At the DD-PBE0 on HSE06 geometries level, Nb on Ga's site in wurtzite GaN (P63mc) (charge +1, spin 1/2, about C1 symmetry, nucleus: Ga with 4 N at 1.93 to 1.96 Å, 3.28 Å from the atom with the most spin, the higher in isotropic coupling's size of 2 such) shows a ⁶⁹Ga quadrupole coupling constant of 10.4 MHz and a site spin magnetisation (Voronoi-cell integration) of 0.011 electrons.

According to PBEsol on HSE06 geometries, an Al–Ca defect pair (Al_Ga–Ca_Ga) in beta-Ga2O3 (C2/m) (charge 0, spin 1/2, on the Ga site with 6 O at a mean 2.00 Å and the Ga site with 6 O at a mean 2.00 Å, about C1 symmetry, nucleus: Ga with 4 O at 1.79 to 1.88 Å, 3.37 Å from the atom with the most spin) has a ⁶⁹Ga quadrupole coupling constant of 23.0 MHz and a site spin magnetisation (Voronoi-cell integration) of -0.002 electrons.